Computed values

## TaTiC2 (R-3m, no. 166), neutral Ti_Ta center, simulation box of 28 atoms
PBEsol results
average nearest-neighbor outward relaxation at the defect site: -0.017 Å
largest host-atom relaxation distance: 0.017 Å

## Sn2Si4C5Ge (P3m1, no. 156), neutral V_Sn center (site 2 of 2), simulation box of 36 atoms
r²SCAN results
electronic density of states near the Fermi level (within about 0.4 eV): 0.158 states/eV per atom

## Nb4TaN5 (P-6m2, no. 187), W_Ta center, 1/4 substitution
r²SCAN results
electronic density of states near the Fermi level (within about 0.4 eV): 0.074 states/eV per atom

## Nb2Zr2Sr2BaO12 (R3m, no. 160)
LDA results
remark: doubtful: it includes the strain energy of another functional's geometry
mixing enthalpy with respect to R-3m Sr3Zr2Nb2O12 and R-3m Ba3Zr2Nb2O12: -1.471 meV/atom

## CdMgS2(11-20) surface (R-3m, no. 166), d_slab = 15.2 Å
revPBE results
conduction band minimum below the vacuum level: 4.03 eV

## Ge (germanium) (P43212, no. 96)
GFN1-xTB (tight binding) results
calculated largest energy gap near the Fermi level: 0.533 eV
calculated gap between the highest occupied and lowest unoccupied levels: 0.533 eV

## TaLaSr2As4(100) surface (C2/m, no. 12), d_slab = 21.4 Å
r²SCAN results
remark: doubtful
electronic density of states near the Fermi level (within about 0.2 eV): 0.221 states/eV per atom

## Mg3PAs (Pmm2, no. 25), neutral As_P center, simulation box of 30 atoms
HSE06@PBE results
calculated largest energy gap near the Fermi level: 1.926 eV
calculated gap between the highest occupied and lowest unoccupied levels: 1.926 eV

## VNb2B3 (I4/mmm, no. 139)
LDA results
remark: doubtful: the cell and its end members may not have kept one structure
mixing enthalpy with respect to Fm-3m VB and Fm-3m NbB: 65.22 meV/atom

## NbTiZrN3(010) surface (Imm2, no. 44), d_slab = 4.4 Å
PBEsol results
E_vac − EF: 2.72 eV

## wurtzite mercuric telluride(11-20) surface, d_slab = 6.9 Å
PBEsol results
surface energy σ: 0.16 J/m2

## SnCuAg2 (Pmn21, no. 31)
PBE results
electronic density of states near the Fermi level (within about 0.2 eV): 0.269 states/eV per atom